{"formula": "MgHg₃Te₄", "sg": "P4̄3m, #215", "xc": "Hartree-Fock", "remark": "doubtful: differences from other cells or methods may come from unequal k-meshes, smearings or other settings", "computed band gap [eV]": 6.17}